Computed values

LiBeAlF$_{6}$ [P1] by r²SCAN => optical permittivity ε$_{opt}$ 1.75, frequency of the softest optical mode at the Brillouin-zone center 79 cm^-1, wavenumber of the highest vibrational mode at the Brillouin zone center with TO–LO splitting 1045 cm^-1
RbNa$_{2}$O(OH) [I4mm] by r²SCAN => optical permittivity ε$_{opt}$ 2.78, frequency of the softest optical mode at the Brillouin-zone center 69 cm^-1, wavenumber of the highest vibrational mode at the Brillouin zone center with TO–LO splitting 3160 cm^-1
cubic antiperovskite Mg$_{3}$SbN by r²SCAN => optical permittivity ε$_{opt}$ 10.37, frequency of the softest optical mode at the Brillouin-zone center 156 cm^-1, wavenumber of the highest vibrational mode at the Brillouin zone center with TO–LO splitting 531 cm^-1
ordered Na$_{0.25}$Li$_{0.75}$I [R$\bar{3}$m] by r²SCAN => optical permittivity ε$_{opt}$ 3.68
zircon-type neodymium vanadate by r²SCAN => optical permittivity ε$_{opt}$ 3.91, minimum optical vibrational frequency 85 cm^-1, wavenumber of the highest vibrational mode at the Brillouin zone center with TO–LO splitting 955 cm^-1, highest principal index of refraction 2.11, maximum principal-axis Born charge Z* for V 4.78 e
ordered K$_{0.5}$Na$_{0.5}$IO$_{3}$ [Pc] by r²SCAN => optical permittivity ε$_{opt}$ 3.21, frequency of the softest optical mode at the Brillouin-zone center 51 cm^-1, wavenumber of the highest vibrational mode at the Brillouin zone center with TO–LO splitting 818 cm^-1, average frequency of the IR-active modes 107 cm^-1
rubidium hexafluorotantalate [R$\bar{3}$] by r²SCAN => optical permittivity ε$_{opt}$ 2.12, frequency of the softest optical mode at the Brillouin-zone center 74 cm^-1, wavenumber of the highest vibrational mode at the Brillouin zone center with TO–LO splitting 686 cm^-1
Rb$_{2}$LiScF$_{6}$ [Fm$\bar{3}$m] by r²SCAN => optical permittivity ε$_{opt}$ 2.23, frequency of the softest optical mode at the Brillouin-zone center 103 cm^-1, wavenumber of the highest vibrational mode at the Brillouin zone center with TO–LO splitting 539 cm^-1, average frequency of the IR-active modes 171 cm^-1